Calculated properties

Compound, Symmetry, Case, Theory, Remark, Result
SrPbGe2O6, Fm-3m, "ε_[111] = +0.75%, uniaxial", SevenNet-0 (machine-learned potential), -, volume 11.7 Å³ per atom
Ta2Co2GeSi, Pmc2_1, -, GGA-PBEsol, -, formation energy -0.65 eV per atom
barium iron oxide (BaFe4O7), P6_3/m, "ε_[1-100] = +2.25%, uniaxial", GGA-PBEsol, not the ground state; doubtful, "energy relative to the unstrained cell 2.237 meV/atom; uniaxial stress, positive in tension 2.649 GPa"
Ga3NAs2, I-4m2, -, PET-OMat-S+D3(BJ) (machine-learned potential), -, formation energy -0.16 eV per atom
intermetallic FePtCu, Imm2, parallel spin alignment, WC, -, net magnetic moment 1.10 μB per atom
manganese iron germanide (MnFeGe), Pmmn, +2.4% equibiaxial strain in (001), SCAN+rVV10, -, net magnetic moment 1.76 μB per atom
XeF4, I4/m, -, PET-OMAD-S+D3(BJ) (machine-learned potential), without LO-TO splitting, highest zone-center phonon frequency 520 cm⁻¹
intermetallic Co3Ni, P-6m2, -0.5% equibiaxial strain in (0001), PET-OMat-S (machine-learned potential), -, volume 10.7 Å³ per atom